DFT results

Ti3Ni3GeSi2, (10-10)-oriented film, roughly 10 angstroms thick, using the ordered phase's crystallographic axes, outermost silicon atoms replaced by tin; HISS; mean density of states in a window of roughly ±0.2 eV centred on EF: 0.507 states/eV per atom
CdSn4Te5 (space group I4); r²SCAN; mean density of states in a window of roughly ±0.2 eV centred on EF: 0.104 states/eV per atom
trigonal Y3Sb2S (space group P-3m1, #164); PBEsol; mean density of states in a window of roughly ±0.2 eV centred on EF: 0.287 states/eV per atom; Hill shear modulus: 43.88 GPa; isotropic Young's modulus in the Voigt–Reuss–Hill (VRH) scheme: 110.0 GPa; second-order elastic constant C11: 125.1 GPa; second-order elastic constant C12: 38.10 GPa; second-order elastic constant C13: 56.85 GPa
LaAuGe (space group P-6m2); HSE06; mean density of states in a window of roughly ±0.2 eV centred on EF: 0.458 states/eV per atom; Fermi-surface average of vF: 3.636 10⁵ m/s
monoclinic VPtSe3Te (space group Pm, #6), isolated sheet, 2-layer; r2SCAN+D3(BJ); mean density of states in a window of roughly ±0.2 eV centred on EF: 0.109 states/eV per atom; spin polarization near EF: 17.15 %; largest single-site spin moment (m_max): 1.306 Bohr magnetons
C14 Laves phase CaCd2 (10-10) surface, 15.4 Å thick film; PBEsol; mean density of states in a window of roughly ±0.2 eV centred on EF: 0.547 states/eV per atom
Ti3Al (space group I4/mmm), (100) surface, 5.9 Å film; HSE06; mean density of states in a window of roughly ±0.2 eV centred on EF: 0.648 states/eV per atom
trigonal CrMo3C2N2 (11-20) surface (space group P3m1, #156), 7.0 Å thick film; r²SCAN (remark: doubtful); mean density of states in a window of roughly ±0.2 eV centred on EF: 0.472 states/eV per atom; spin polarization near EF: 1.31 %; largest single-site spin moment (m_max): 2.006 Bohr magnetons
trigonal PdSeS (space group P3m1, #156); LDA; mean density of states in a window of roughly ±0.2 eV centred on EF: 0.378 states/eV per atom; Fermi-surface average of vF: 4.802 10⁵ m/s
orthorhombic ScHf2NiCu2Al3 (space group Amm2, #38); r2SCAN+rVV10; mean density of states in a window of roughly ±0.2 eV centred on EF: 0.551 states/eV per atom
tetragonal CaNi4Sb2 (100) surface (space group P42/mnm, #136), 11.3 Å thick film; optB88-vdW; mean density of states in a window of roughly ±0.2 eV centred on EF: 0.875 states/eV per atom
tetragonal NpAsS (space group P4/nmm, #129); PBEsol+D3(BJ); mean density of states in a window of roughly ±0.2 eV centred on EF: 1.800 states/eV per atom; spin polarization near EF: 85.13 %; largest single-site spin moment (m_max): 3.265 Bohr magnetons
monoclinic TiBi4 (001) surface (space group C2/c, #15), 6.8 Å thick film; PBEsol (remark: doubtful: the cells may differ in a second way, such as a distortion that only some of them made, so their differences needn't come from the stated change); mean density of states in a window of roughly ±0.2 eV centred on EF: 0.502 states/eV per atom
Ti3CoS6 (space group R-3), (11-20) surface, 11.5 Å film; LDA; mean density of states in a window of roughly ±0.2 eV centred on EF: 0.527 states/eV per atom
tetragonal MoIr3Al2 (110) surface (space group P4/mmm, #123), 10.2 Å thick film; vdW-DF3-opt1; mean density of states in a window of roughly ±0.2 eV centred on EF: 0.661 states/eV per atom
trigonal ordered ZrSe0.5Te1.5 (space group P-3m1, #164), isolated sheet, 3-layer; r2SCAN+D3(BJ); mean density of states in a window of roughly ±0.2 eV centred on EF: 0.142 states/eV per atom
HfTi3As2P2 (space group P3m1); PBEsol; mean density of states in a window of roughly ±0.2 eV centred on EF: 0.321 states/eV per atom; Hill shear modulus: 89.43 GPa; isotropic Young's modulus in the Voigt–Reuss–Hill (VRH) scheme: 221.7 GPa; second-order elastic constant C11: 221.6 GPa; second-order elastic constant C12: 89.13 GPa; second-order elastic constant C13: 103.0 GPa
rhombohedral NiAgF2 (11-20) surface (space group R-3m, #166), 4.4 Å thick film; r²SCAN (remark: doubtful); mean density of states in a window of roughly ±0.2 eV centred on EF: 0.383 states/eV per atom; spin polarization near EF: -77.43 %
tetragonal AuAg2S2 (101) surface (space group I4/mmm, #139), 3.6 Å thick film; r²SCAN; mean density of states in a window of roughly ±0.2 eV centred on EF: 0.284 states/eV per atom
Ti4SnBiN2 (space group P-6m2), (11-20) surface, 8.0 Å film; r2SCAN+SOC; mean density of states in a window of roughly ±0.2 eV centred on EF: 0.594 states/eV per atom
hexagonal ordered MnAs0.5Sb0.5 (space group P-6m2, #187); HSE06; mean density of states in a window of roughly ±0.2 eV centred on EF: 0.247 states/eV per atom; spin polarization near EF: 59.44 %; largest single-site spin moment (m_max): 4.240 Bohr magnetons
Heusler VNi2Al (110) surface, 6.1 Å thick film; mBEEF; mean density of states in a window of roughly ±0.2 eV centred on EF: 1.046 states/eV per atom
tetragonal BaRh2GaAs (100) surface (space group I4mm, #107), 8.4 Å thick film; LDA; mean density of states in a window of roughly ±0.2 eV centred on EF: 0.578 states/eV per atom
Ce2Ru2Al, (010)-oriented film, roughly 10 Å in thickness, outermost Ce sites occupied by La; r²SCAN; mean density of states in a window of roughly ±0.2 eV centred on EF: 0.869 states/eV per atom